DFT results

We ran B3LYP-D4/C-PCM on the second transition state (TS2) of In–As bond oxidation by H2O2 in water, In(OH)2(H2O)–AsH2 InAs model cluster (6 further explicit waters, etchant at 1 mol/L, multistep oxidation; at this point: As-O forms, In-As breaks, O-O breaks and H transfer) and found that its length of the In–As bond to the leaving group is 2.791 angstrom and its imag. freq. (abs. value) is 555 cm-1. We ran B3LYP-D4/C-PCM on the first reaction intermediate formed when HF breaks the In-As bond of In(OH)2(H2O)-AsH2 (a model cluster for InAs) in water (2 further explicit waters, etchant at 1 mol/L, a path on which the metal first binds the new group; at this point: with the bond whole and a new group other than water on the metal) and found that its length of the In–As bond to the leaving group is 2.583 angstrom, its interatomic distance between In and F in the new bond is 2.094 angstrom and its ∠(new ligand–central atom–leaving group) is 116 degrees.